compound  case  theory  remark  mean optical dielectric constant
monoclinic (P21/c) Hf0.5Zr0.5O2 with Sm on 6.25% of the cation sites and compensating vacancies on 1.56% of the O sites  stress-free, one quasi-random Hf15Zr15Sm2O63 cell  HSE06  not checked against measurements  4.33
tetragonal (P42/nmc) HfO2 with Sc on 6.25% of the cation sites and compensating vacancies on 1.56% of the O sites  stress-free, one quasi-random Hf30Sc2O63 cell  r2SCAN+rVV10  not checked against measurements  4.75